Calculated properties

crystal	symmetry	system	theory	D(E) averaged from about 0.4 eV below to about 0.4 eV above E_F [states/eV per atom]
trigonal Nb2Ta2CN3	P3m1, no. 156	point defect N_C[0], 32-atom supercell	DFT (PBE)	0.273